First-principles data

When L12 Rh3Ta (applied [110]–[001] shear of +6.75%) is calculated with TM, the DOS near EF (about ±0.2 eV) is 0.523 states/eV per atom, the mean magnitude of the group velocity on the Fermi surface is 5.228 10⁵ m/s, the strain-induced change in total energy is 43.82 meV atom⁻¹ and the shear stress is 14.38 GPa.

We ran HISS on ScLuSe2 [#166] and found that its DOS near EF (about ±0.2 eV) is 0.441 states/eV per atom and its mean magnitude of the group velocity on the Fermi surface is 7.635 10⁵ m/s.

We ran r2SCAN on FeTa5 [#65] and found that its DOS near EF (about ±0.2 eV) is 0.748 states/eV per atom.

We ran HSE06 on C15b Laves phase SnCu4Mg (+2% (001) biaxial strain, out-of-plane dimension fixed) and found that its DOS near EF (about ±0.2 eV) is 0.131 states/eV per atom, its strain-induced change in total energy is 7.785 meV atom⁻¹ and its mean in-plane stress (negative in compression) is 4.014 GPa.

We ran LDA on BaLaCuO4 [I4mm] (+1% biaxial strain in the (001) plane) and found that its DOS near EF (about ±0.2 eV) is 0.260 states/eV per atom.

When NbMoSeTe3 [P3m1] is calculated with LDA, the DOS near EF (about ±0.2 eV) is 0.597 states/eV per atom.

When ZrNi2P2 [I4/mmm] (-1% biaxial strain in the (100) plane) is calculated with r2SCAN+rVV10, the DOS near EF (about ±0.2 eV) is 0.294 states/eV per atom, the strain-induced change in total energy is 2.856 meV atom⁻¹ and the mean in-plane stress (negative in compression) is -3.774 GPa.

When SbRh3 [#221] (biaxially strained by +2.4% in the (001) plane) is calculated with HISS, the DOS near EF (about ±0.2 eV) is 0.213 states/eV per atom, the mean magnitude of the group velocity on the Fermi surface is 5.027 10⁵ m/s, the strain-induced change in total energy is 20.28 meV atom⁻¹ and the mean in-plane stress (negative in compression) is 8.825 GPa.